We ran HSE on a pair made of aluminum on the hafnium site and nitrogen on the oxygen site in ferroelectric orthorhombic HfO2 (charge +1, spin 1/2, on the O site with 3 Hf at a mean 2.10 Å, about C1 symmetry, nucleus: Hf with 7 O at 2.09 to 2.29 Å, 3.12 Å from the atom with the most spin) (remark: the electron may be partly the host's own) and found that its net spin on the atom (in its Voronoi cell) is 0.007 electrons, its net s spin on the atom (in its PAW sphere) is 0.001 electrons, its net p spin on the atom (in its PAW sphere) is 0.001 electrons and its net d spin on the atom (in its PAW sphere) is 0.006 electrons.